- bare Rh(111), band of the antisymmetric deformation of CH3 bonded to O (2 modes per cell) at the reacting site before the step OMe* + H* → MeOH (earlier: MeOH dissociates at a bond to H), 1.0 nm² cell: PBEsol (remark: such values missed their lab check in r2SCAN+rVV10) intensity-weighted mean harmonic frequency 1399 1/cm
- glassy Ga₂O₃, O atom (bonded to 3 Ga; 2.49 Å from the defect) at an O vacancy (charge +2; the missing O was bonded to 3 Ga; nearest metals Ga at 1.9 Å, Ga at 2.4 Å, Ga at 2.7 Å, Ga at 3.0 Å and Ga at 3.2 Å): HSE06 on r2SCAN geometries (remark: such values missed their lab check; a learned potential made the glass) ¹⁷O quadrupole coupling C_Q (eQV_zz/h) 6.98 MHz
- decomposition of AlH₃(N(CH₃)₃)* into AlH₂(N(CH₃)₃)* and H* on Ru(0001) with a preadsorbed O layer of 9.8 nm⁻², surface cell area 1.02 nm²: harmonic transition-state theory on RPBE//rev-vdW-DF2 (remark: it may split as it lands; the layer rearranges into a higher form than its reference, and a lower one may exist; may be too fast, as any rise to the separated fragments isn't counted) 200 °C forward rate constant, log10(k/s⁻¹) 7.4, 300 °C forward rate constant, log10(k/s⁻¹) 8.3, 400 °C forward rate constant, log10(k/s⁻¹) 9.0
- lone Au adatom at a square-microfaceted A step on Ir(111): RPBE (remark: the same calculation in r2SCAN+rVV10 missed its lab check on barriers) activation energy for adatom hopping on the upper terrace 0.140 eV, migration barrier along the step bottom, by hopping 0.423 eV, Ea for step descent by hopping (initial state at the upper step edge) 0.024 eV, saddle-point energy for hopping down the step relative to the terrace-diffusion saddle point -0.257 eV
- surface step Co(CO)₄* + O* → Co(CO)₃* + CO₂* on the (0001) face of cobalt: optB88-vdW//rev-vdW-DF2 (remark: this method puts whole depositions too far uphill; a ligand is bound by another atom than usual) ΔE of reaction with adsorbates at infinite separation 1.00 eV
- hydrogenated amorphous silicon carbide (SiC:H) with 42% H (modelled as Si40C44H60), reaction Si-C + CH3OH → Si-OCH3 + H-C of one molecule with one Si-C bond, at one 1.88 Å bond picked for a low transition state, with the attacked Si bonded to 4 C, and the leaving C to 4 Si at angles of 85°, 119° and 137° to the bond: r2SCAN+rVV10 (remark: this method missed its lab check on reaction energies; the glass is a bond-switching model; other bonds change too; the attacked bond doesn't fully break) ΔGr (T = 25 °C, pi = 1 bar for every gas) 1.47 eV, ΔGr (T = 400 °C, pi = 1 bar for every gas) 2.16 eV, ΔGr (T = 900 °C, pi = 1 bar for every gas) 3.02 eV
- pristine AlN(101̄0), ordered monolayer of the sulfonic acid C10H5F17O3S (R-SO3H → RSO3* + H*, R = 1H,1H,2H,2H-perfluorodecyl, H* on a surface anion), packing density 2.59 molecules/nm², 2 per supercell: rev-vdW-DF2 (remark: this kind of calculation missed its lab check; such tilts were far too large) average chain tilt angle with respect to the surface normal 47.5 °
- pristine (110) surface of rutile TiO₂, ordered monolayer of the thiol C6H6S (R-SH → RS* + H*, R = phenyl, H* on a surface anion), packing density 5.23 molecules/nm², 2 per supercell: optB88-vdW on rev-vdW-DF2 geometries (remark: not checked against measurements; sensitive to the slab's thickness; not every molecule is bonded to the surface; protons moved, so the layer isn't quite the equation's product) grafting energy per molecule from the vapour onto the ungrafted surface (favourable when negative) -1.07 eV
- Nb_Mg-doped MgZnO₂ (Pmc2_1, 3.12% of Mg sites, 6.6×10^20 cm^-3), periodically doped ordered alloy, neutral impurities, r2SCAN cell parameters from before doping, excluding SOC: LAK on r2SCAN geometries (remark: the same calculation in HSE06 missed its lab check) Fermi level with the valence band maximum set to zero 3.570 eV, upward shift of the absorption onset energy 0.720 eV, electron conductivity effective mass 0.445 mₑ, unscreened free-carrier plasma energy 1.43 eV
- MoC in P-6m2, interstitial Mg: r2SCAN (remark: not checked against measurements) dissolution energy of Mg, referenced to bulk Mg 7.93 eV
- monoclinic hafnia, tungsten–vacancy complex (W_Hf–V_O), charge +2, spin 1, on the O site with 3 Hf at a mean 2.08 Å, about C1 symmetry, nucleus: O with 1 W at 2.02 Å and 3 Hf at 2.19 to 2.32 Å, 2.02 Å from the atom with the most spin: HSE06 isotropic part of the ¹⁷O hyperfine tensor -4.06 MHz, ¹⁷O anisotropic hfi parameter (A∥ − a)/2 2.80 MHz, ¹⁷O NQCC -2.70 MHz, quadrupole asymmetry parameter 0.29, net unpaired spin inside the atomic Voronoi polyhedron 0.070 electrons, s-orbital spin population in the atom's PAW sphere 0.001 electrons
- gaseous c-C6H12, name: cyclohexane: G0W0@ωB97X-D3(BJ)//ωB97X-D3(BJ) ionisation energy of occupied level 7, counted from the highest, degenerate levels grouped 16.3 eV, ionisation energy of occupied level 8, counted from the highest, degenerate levels grouped 18.5 eV, ionisation energy of occupied level 9, counted from the highest, degenerate levels grouped 20.0 eV
- interstitial Ga near the interface of amorphous HfO2 on amorphous InGaZn4O7, 0.1 Å into the amorphous HfO2 from interface 2, bonded to 5 O at charge +3, bonded to 5 O at charge +1, Fermi level at the VBM of amorphous InGaZn4O7, against α-Ga: HISS (remark: one site in one model; a hybrid's energy for a metal is a doubtful reference; not checked against measurements) ΔEf, charge state +3 -10.66 eV, ΔEf, charge state +2 -5.97 eV, ΔEf, charge state +1 -3.27 eV
- GeSe₂ with an amorphous structure, reaction Ge-Se + H2O → Ge-OH + H-Se of one molecule with one Ge-Se bond, for one 2.34 Å Ge–Se bond chosen for its low-energy transition state, attacked Ge coordinated by 4 Se, leaving Se by 2 Ge, Ge–Se–Ge angle 103°: r2SCAN+rVV10 (remark: this method missed its lab check on reaction energies; a learned potential made the glass) ΔGr (T = 25 °C, pi = 1 bar for every gas) 0.57 eV, ΔGr (T = 400 °C, pi = 1 bar for every gas) 1.13 eV, ΔGr (T = 900 °C, pi = 1 bar for every gas) 1.82 eV
- H-terminated Si(100)-(2×1) (one H per dimer atom), etch step (*Si)2(*SiH)CH + F2(g) → (*Si)(*SiH)CHF + *SiF (F2 breaking the C-Si back bond; C in place of the reacting Si atom), 1.18 nm² surface cell: r2SCAN+rVV10 change in supercell dipole along the outward surface normal, from the pre-reaction surface to the post-reaction surface free of gaseous products -0.18 e Å
- first transition state in the aqueous cleavage of the Hf-O bond of Hf(OSiH3)2(OH)-OSiH3 (a cluster model of a silicate of Hf) by HF2⁻, 3 further explicit waters, etchant at 1 mol/L, a path on which the metal first binds the new group; at this point: Hf-F forms: ωB97M-V/SMD//B3LYP-D4 Hf-O Wiberg bond order (bond to the leaving group) 0.76, IAO charge on the central Hf atom 1.71 e, IAO partial charge of the leaving oxygen atom -0.94 e, Wiberg bond order (WBO) of the forming hafnium–fluorine bond 0.13